Simulation summary

formula, space group, functional, formation enthalpy [eV atom⁻¹], lab value
parawollastonite (CaSiO₃), "P2₁/c, monoclinic", DFT-r2SCAN, -3.28, "CaSiO3 (β (wollastonite), P-1): formation enthalpy -378.6 kcal/mol, or -3.284 eV/atom (298 K)"
tetragonal BiScO₄, "I4₁md, tetragonal", DFT-HSE06, -1.96, -
rhombohedral Li₂Ca₂Cu₁₅, "R-3m, rhombohedral", DFT-r2SCAN, -0.09, -
monoclinic SrCdB₂O₅, "C2/c, monoclinic", r2SCANh, -2.58, -
MgSeO3, R-3, DFT-r2SCAN, -1.77, "MgSeO3 (phase not stated): formation enthalpy -900.34 kJ/mol (298.15 K, solution calorimetry)"
tetragonal InGe₂Bi, "I-42d, tetragonal", r2SCAN+rVV10, 0.17, -
tetragonal Pd₅Ag₂Sn, "I4/mmm, tetragonal", DFT-r2SCAN, -0.30, -
rhombohedral PtS, "R-3m, rhombohedral", optB86b-vdW, -0.28, PtS (P42/mmc): formation enthalpy -19.7 kcal/mol (298 K)